DFT-HSE06 gives Lu4NiGa12 (Im-3m) (after r2SCAN structural relaxation) a mean Fermi velocity of 7.80 ×10⁵ m/s.
DFT-PBEsol predicts that PdIn (Pm-3m) (r2SCAN structure) has a mean Fermi velocity of 10.7 ×10⁵ m/s.
DFT-r2SCAN gives BaPd (Cmcm) (DFT-r2SCAN optimised structure, a0 < c0 < b0) a mean Fermi velocity of 5.06 ×10⁵ m/s.
DFT-r2SCAN predicts that SrNi5P3 (Cmcm) (DFT-r2SCAN optimised structure, a0 < c0 < b0) has a mean Fermi velocity of 3.03 ×10⁵ m/s.
DFT-PBEsol predicts that Zr3As2 (Pnma) (r2SCAN-optimized geometry with lattice parameters b < c < a) has a mean Fermi velocity of 2.65 ×10⁵ m/s.
DFT-r2SCAN predicts that Hf3Ge2 (P4/mbm) (after r2SCAN structural relaxation) has a mean Fermi velocity of 3.90 ×10⁵ m/s.
DFT-HSE06 predicts that YIr4B4 (P4_2/n) (after r2SCAN structural relaxation) has a mean Fermi velocity of 4.59 ×10⁵ m/s.
LAK predicts that Ru2Al3 (I4/mmm) (after r2SCAN structural relaxation) has a mean Fermi velocity of 6.73 ×10⁵ m/s.
DFT-r2SCAN gives half-Heusler MgNiBi (F-43m) (r2SCAN structure) a mean Fermi velocity of 7.39 ×10⁵ m/s.
DFT-HSE06 gives CaAuCd (Pnma) (after r2SCAN structural relaxation, unit cell with b < a < c) a mean Fermi velocity of 8.04 ×10⁵ m/s.
DFT-r2SCAN predicts that ScNi2Ga (Fm-3m) (after r2SCAN structural relaxation) has a mean Fermi velocity of 5.15 ×10⁵ m/s.
r2SCAN + spin-orbit coupling predicts that Pd3Pb2Te2 (Pmmn) (r2SCAN structure, axes a < c < b) has a mean Fermi velocity of 5.71 ×10⁵ m/s.
DFT-PBEsol gives Ca2In (Pnma) (after r2SCAN structural relaxation, unit cell with b < a < c) a mean Fermi velocity of 2.81 ×10⁵ m/s.
LAK gives BaPtAs (P2_13) (after r2SCAN structural relaxation) (remark: without dispersion, so weakly bound layers or chains may lie too far apart) a mean Fermi velocity of 3.13 ×10⁵ m/s.
DFT-r2SCAN gives SnTa3S6 (P6_3/mcm) (after r2SCAN structural relaxation) a mean Fermi velocity of 4.30 ×10⁵ m/s.
r2SCAN + spin-orbit coupling predicts that Pt2Ga (Pmma) (r2SCAN-optimized geometry with lattice parameters b < c < a) has a mean Fermi velocity of 2.89 ×10⁵ m/s.
DFT-HSE06 predicts that C14 HfAl2 (P6_3/mmc) (after r2SCAN structural relaxation) has a mean Fermi velocity of 4.86 ×10⁵ m/s.
DFT-HSE06 gives Nb5Pt3O (P6_3/mcm) (after r2SCAN structural relaxation) a mean Fermi velocity of 3.79 ×10⁵ m/s.
DFT-r2SCAN gives BaRhGe3 (I4mm) (after r2SCAN structural relaxation) a mean Fermi velocity of 6.45 ×10⁵ m/s.
DFT-HSE06 predicts that SrRu2Ge2 (I4/mmm) (after r2SCAN structural relaxation) has a mean Fermi velocity of 4.99 ×10⁵ m/s.
DFT-r2SCAN predicts that auricupride (Cu3Au) (after r2SCAN structural relaxation) has a mean Fermi velocity of 10.8 ×10⁵ m/s.
DFT-HSE06 predicts that LiRhSn4 (I4/mcm) (after r2SCAN structural relaxation) has a mean Fermi velocity of 8.54 ×10⁵ m/s.
DFT-PBEsol predicts that Y2Rh3Sn5 (Cmc2_1) (DFT-r2SCAN optimised structure, a0 < c0 < b0) has a mean Fermi velocity of 4.43 ×10⁵ m/s.
DFT-PBEsol predicts that Sc2Rh5GaB2 (P4/mbm) (after r2SCAN structural relaxation) has a mean Fermi velocity of 3.74 ×10⁵ m/s.
r2SCAN + spin-orbit coupling gives BaPtCd2 (Cmcm) (DFT-r2SCAN optimised structure, a0 < c0 < b0) a mean Fermi velocity of 5.85 ×10⁵ m/s.
r2SCAN + spin-orbit coupling gives La2Ni2In (P4/mbm) (after r2SCAN structural relaxation) a mean Fermi velocity of 4.10 ×10⁵ m/s.
DFT-r2SCAN predicts that LaRe2Si2 (Imma) (crystal structure from r²SCAN, cell edges a, b, c in order of increasing length) has a mean Fermi velocity of 4.14 ×10⁵ m/s.
r2SCAN + spin-orbit coupling predicts that Zr2Al (I4/mcm) (after r2SCAN structural relaxation) has a mean Fermi velocity of 3.70 ×10⁵ m/s.
DFT-r2SCAN gives W2OsB2 (Pnnm) (r2SCAN-relaxed structure, c < a < b) a mean Fermi velocity of 3.85 ×10⁵ m/s.
DFT-PBEsol gives YRhSn (P-62m) (after r2SCAN structural relaxation) a mean Fermi velocity of 4.24 ×10⁵ m/s.
DFT-PBEsol predicts that ReAl12 (Im-3) (after r2SCAN structural relaxation) has a mean Fermi velocity of 7.18 ×10⁵ m/s.
DFT-r2SCAN predicts that delta-Ni5Ga3 (r2SCAN-relaxed structure, c < a < b) has a mean Fermi velocity of 4.38 ×10⁵ m/s.